Simulation summary

PBEsol on HSE06 geometries predicts that C on N's site next to O on N's site in wurtzite AlN (P63mc) (charge -1, spin 1/2, about Cs symmetry, nucleus: Al with 3 N at 1.90 to 1.95 Å and 1 O at 2.02 Å, with the most spin, mean of 2 alike) (remark: this charge is never the stable one) has a ²⁷Al quadrupolar coupling constant of 8.03 MHz and a net unpaired spin inside the atomic Voronoi polyhedron of 0.176 electrons.

PBEsol on HSE06 geometries gives interstitial Ta in α-Al2O3 (R-3c) (charge +1, spin 1, about S6 symmetry, nucleus: Al with 6 O at 1.79 to 2.23 Å, 2.3 Å from the atom with the most spin, mean of 2 alike) a ²⁷Al quadrupolar coupling constant of -14.0 MHz and a net unpaired spin inside the atomic Voronoi polyhedron of 0.027 electrons.